- argutite (GeO2), Tc(Ge), charge +2, spin 1/2, about D2h symmetry, nucleus: Ge with 6 O at 1.84 to 1.92 Å, 2.96 Å from the atom with the most spin, mean of 2 alike: PBEsol on HSE06 geometries germanium-73 quadrupole coupling constant (QCC) 11.1 MHz, integrated spin magnetization in the atom's Voronoi volume 0.021 electrons
- monoclinic O2Zr (P21/c, No. 14), Sc(Zr)-Ge(Zr) pair, charge 0, spin 1/2, about C1 symmetry, nucleus: Ge with 6 O at 1.86 to 2.02 Å, part of the defect, 1.86 Å from the atom with the most spin: DD-PBE0 on HSE06 geometries (remark: a lower, rearranged state exists) germanium-73 quadrupole coupling constant (QCC) 6.54 MHz, integrated spin magnetization in the atom's Voronoi volume -0.006 electrons
- β-N4Si3, Si(N)-Ge(Si) pair, charge +2, spin 1/2, on the N site with 3 Si at a mean 1.74 Å, about Cs symmetry, nucleus: Ge with 5 N at 2.50 to 2.87 Å and 3 Si at 2.50 to 2.83 Å, part of the defect and with the most spin: DD-PBE0 on HSE06 geometries germanium-73 quadrupole coupling constant (QCC) -96.4 MHz, integrated spin magnetization in the atom's Voronoi volume 0.292 electrons